DFT results

The point defect V_{O}[0] (site 7 of 8) in SnGeSi₂O₈ [No. 6] (supercell size: 48 atoms, reference: pure elements) was studied in SevenNet-0 (machine-learned potential), where its defect formation energy equals 3.54 eV.
Within PBE, the point defect Nb_{Ta} in magnesium ditantalate [No. 136] (site fraction 1/8) is found to have a lattice parameter along the a axis of 4.774 angstrom, a lattice constant c of 9.249 angstrom, an average of the 6 shortest interatomic distances from the doping site of 2.000 angstrom and a relative variation of the volume per atom of -0.062 %.